DFT results

Compound, Symmetry, System, Theory, Remark, Result
SO2, Aea2, uniaxially strained by +1% along [010], r²SCAN+D3(BJ), -, me* 2.44 mₑ
Cl, Cmce, uniaxially strained by +1.5% along [100], rev-vdW-DF2, -, reciprocal of the direction-averaged inverse hole effective mass 3.387 mₑ; E_strain 0.106 meV/atom; stress along the uniaxial loading direction (positive for tension) 0.220 GPa
Fe5RhPt2, I4/mmm, -, SCAN+rVV10, doubtful: it includes the strain energy of another functional's geometry, enthalpy of formation -0.29 eV atom⁻¹
C2ZnN2, I-42d, lattice parameters set to C2HgN2 values, HSE06+D3, doubtful, reciprocal of the direction-averaged inverse hole effective mass 4.489 mₑ